Simulation summary

OFR2 run on MgAu₆In (space group No. 187) (remark: doubtful) finished: density of states within about 0.2 eV of the Fermi energy = 0.292 states/eV per atom
r2SCAN run on Ti₂GaN (space group No. 160), in the unit cell of Ti₂AlN finished: density of states within about 0.2 eV of the Fermi energy = 0.445 states/eV per atom, avg. Fermi velocity vF = 3.555 10⁵ m/s, ħω_p (directional average) = 3.604 eV, Drude plasma frequency for light polarized in the basal plane = 3.975 eV, unscreened plasma frequency along c = 2.712 eV, bulk resistivity × MFP, directional mean = 16.08 10⁻¹⁶ Ω m²
PBEsol+SOC run on NiFe₅ (space group No. 10) finished: density of states within about 0.2 eV of the Fermi energy = 1.022 states/eV per atom, maximum spin magnetic moment on a single atom = 2.535 Bohr magnetons, maximum on-site orbital magnetic moment (absolute value) = 0.061 Bohr magnetons
rev-vdW-DF2 run on LaAg2GeSi (space group I4mm) finished: density of states within about 0.2 eV of the Fermi energy = 0.260 states/eV per atom